At the B3LYP-D4/C-PCM level, the first transition state in the aqueous cleavage of the Si-C bond of Si(OH)3-CH3 (a cluster model of a low-k organosilicate) by F⁻ (6 further explicit waters, etchant at 1 mol/L, associative path; at this point: Si-F forms) shows a Si-C bond distance (bond to the leaving group) of 1.862 Å, an imag. freq. (abs. value) of 137 cm⁻¹, a length of the partially formed Si-F bond of 2.218 Å and a bond angle between the attacking and departing groups of 83 degrees.
According to B3LYP-D4/C-PCM, the first transition state in the aqueous cleavage of the Si-C bond of SiF3-CH2NH2 (a cluster model of a low-k film, as made or after a plasma) by HF (3 further explicit waters, etchant at 1 mol/L, associative path; at this point: Si-O forms and H transfer) has a Si-C bond distance (bond to the leaving group) of 1.851 Å, an imag. freq. (abs. value) of 59 cm⁻¹, a length of the partially formed Si-O bond of 3.314 Å and a bond angle between the attacking and departing groups of 93 degrees.
According to B3LYP-D4/C-PCM, transition state 1 of HF cleaving the Si-C bond between Si(OH)<sub>3</sub> and CH<sub>3</sub> in an organosilicate low-k dielectric cluster model, in water (2 further explicit waters, etchant at 1 mol/L, associative path; at this point: Si-F forms and 2 H transfers) has a Si-C bond distance (bond to the leaving group) of 1.871 Å, an imag. freq. (abs. value) of 530 cm⁻¹, a length of the partially formed Si-F bond of 1.891 Å and a bond angle between the attacking and departing groups of 87 degrees.
According to ωB97X-D3(BJ), vapor-phase SiF<sub>2</sub> insertion into a bond of SiH(CH<sub>3</sub>)<sub>3</sub> producing CH<sub>3</sub>SiH(CH<sub>3</sub>)SiF<sub>2</sub>CH<sub>3</sub> has a first reactant's reacting Si–C bond length of 1.87 Å, a MBO(Si–C) for the reacting bond in the first reactant of 1.11 and a first reactant's Hirshfeld charge on silicon of 0.36 e.
At the ωB97X-D3(BJ) level, the first-order saddle point on the gas-phase ligand-exchange pathway from Mo(CH<sub>2</sub>CHCH<sub>2</sub>)<sub>4</sub> + Si<sub>2</sub>H<sub>6</sub> to MoH(CH<sub>2</sub>CHCH<sub>2</sub>)<sub>3</sub> + CH<sub>2</sub>CHCH<sub>2</sub>SiH<sub>2</sub>SiH<sub>3</sub> (S = 0 pathway) shows a r_Si–C (forming bond) of 2.13 Å and a forming-bond Si-C Mayer BO of 0.58.
At the ωB97X-D3(BJ) level, the reactant complex of the gas-phase protolysis SiCl(CH3)(OH)2 + H2O → SiCl(OH)3 + CH4 (singlet) shows a d(Si–C) for the bond broken by the reaction of 1.84 Å, a silicon-carbon bond order from Mayer analysis for the bond that the reaction breaks of 1.17, a d(H–O) for the bond broken by the reaction of 0.97 Å, a hydrogen-oxygen bond order from Mayer analysis for the bond that the reaction breaks of 0.97, a d(Si–O) for the bond formed by the reaction of 3.39 Å and a Si-O Mayer bond order (bond formed by the reaction) of 0.05.
At the ωB97X-D3(BJ) level, the product complex of the gas-phase ligand exchange Ru(CH2CHCH2)2(cod) + Si2H6 → RuH(CH2CHCH2)(cod) + CH2CHCH2SiH2SiH3 (singlet; cod: 1,5-cyclooctadiene) shows a d(Si–C) for the bond formed by the reaction of 1.91 Å and a Si-C Mayer bond order (bond formed by the reaction) of 1.01.
According to B3LYP-D4/C-PCM, the intermediate in the aqueous cleavage of the Si-C bond of Si(OH)3-CH2F (a cluster model of a low-k film, as made or after a plasma) by F⁻ (3 further explicit waters, etchant at 1 mol/L, associative path; at this point: adduct) has a Si-C bond distance (bond to the leaving group) of 1.908 Å, a silicon–fluorine distance in the new bond of 1.782 Å and a new bond–leaving group bond angle of 85 degrees.
At the ωB97X-D3(BJ) level, the transition state of the gas-phase protolysis SiH(CH3)2(N(CH3)2) + H2 → SiH2(CH3)(N(CH3)2) + CH4 (S = 0 pathway) shows a d(Si–C) of the breaking bond of 2.18 Å, a Si–C Mayer BO (bond being broken) of 0.58, a breaking H-H bond distance of 1.10 Å, a Mayer bond index of the cleaving H–H bond of 0.35, a r_Si–H (forming bond) of 1.75 Å and a forming-bond Si-H Mayer BO of 0.41.
At the ωB97X-D3(BJ) level, the gas-phase silyl-transfer TS leading from the reactants Al(CH<sub>3</sub>)<sub>2</sub>Cl and Si<sub>2</sub>Cl<sub>6</sub> to the products Al(SiCl<sub>3</sub>)(CH<sub>3</sub>)Cl and SiCl<sub>3</sub>CH<sub>3</sub> (S = 0 pathway) shows a r_Si–C (forming bond) of 2.23 Å and a forming-bond Si-C Mayer BO of 0.53.